First-principles data

Calculations on RbAg2PS4 (I-42m, no. 121) with HSEsol yield a calculated electronic band gap of 2.3 eV.
With r2SCAN, we obtain for Al3O3(PO4) (R3m) a net magnetic moment μ of 0.0 μ_B/atom.